r²SCAN+rVV10 shifted to the HSE06 gap run on C19H13ClO in Pc finished: refractive index at long wavelengths = 1.95, electronic permittivity = 3.79, refractive index at 589 nm = 2.11, birefringence at long wavelengths = 0.556, birefringence at 589 nm = 0.756, Abbe number = 5.5
r²SCAN+rVV10 shifted to the HSE06 gap run on AgVO3·H2O in Pnma finished: refractive index at long wavelengths = 2.03, electronic permittivity = 4.11, refractive index at 589 nm = 2.11, birefringence at long wavelengths = 0.147, birefringence at 589 nm = 0.184, Abbe number = 15
r²SCAN+U+rVV10 shifted to the HSE06 gap run on Cl5KTl2V in Immm finished: refractive index at long wavelengths = 1.88, electronic permittivity = 3.53, refractive index at 589 nm = 1.93, birefringence at long wavelengths = 0.074, birefringence at 589 nm = 0.087, Abbe number = 24
r²SCAN+U+rVV10 shifted to the HSE06 gap run on Cr2F10Xe in P-1 finished: refractive index at long wavelengths = 1.69, electronic permittivity = 2.84, refractive index at 589 nm = 1.73, birefringence at long wavelengths = 0.194, birefringence at 589 nm = 0.197, onset of direct absorption at 1 per μm = 2.81 eV